DFT results

Task: estimate the HSE06+D3(BJ) result for an O vacancy near the interface of amorphous Al2O3 on SnO(001) (4.9 Å into the amorphous Al2O3 from interface 2, at a site bonded to 3 Al) (remark: one site in one model; shallow levels aren't counted; a lower structure may be missing).
Answer: stable charge with the Fermi level at the VBM of SnO 2 e and stable charge with the Fermi level at the CBM of SnO 0.00 e